Within PET-OMAD-S (machine-learned potential), the point defect Ag(Mg)× in MgPd2Ag (P4/mmm, tetragonal) (relative to the pure elements, supercell of 32 atoms) is found to have a formation energy E_f of 1.70 eV.